First-principles data

With r2SCAN on HSE06 geometries, we obtain for C at a substitutional site next to interstitial N in diamond cubic elemental silicon [Fd3̄m, #227] (charge 0, spin 1/2, about C1 symmetry, nucleus: Si with 1 N at 1.79 Å and 3 Si at 2.33 to 2.45 Å, 3.05 Å from the atom with the most spin) (remark: the isotropic part lacks core polarization) a Si-29 contact hyperfine constant of -56.3 MHz and a ²⁹Si anisotropic HFCC A_aniso (A∥ = A_iso + 2A_aniso) of -1.68 MHz.

With hybrid DFT (HSE06), we obtain for F on the C site next to interstitial O in 4H-carborundum (4H polytype, charge 0, spin 1/2, on the quasi-cubic site of C, about Cs symmetry, nucleus: Si with 1 F at 1.77 Å and 3 C at 1.84 to 1.85 Å, with the most spin, mean of 2 alike) (remark: probably depends on the cell's size; the isotropic part lacks core polarization) a Si-29 contact hyperfine constant of -51.8 MHz and a ²⁹Si anisotropic HFCC A_aniso (A∥ = A_iso + 2A_aniso) of -19.4 MHz.